First-principles data

Q: What does optB88-vdW give for the (100) surface plane of ZrO2 (zirconia) in Pca2_1 (13.1 Å thick layer)?
A: The valence band maximum below the vacuum level is 7.27 eV.

Q: What does DFT-LDA give for a (110) thin film of RuIr (slab thickness ca. 8 Å, Miller indices {100} in the underlying cubic lattice, Ge substitution at the outermost Ir positions)?
A: The DOS within ~0.2 eV of E_F is 1.238 states/eV per atom.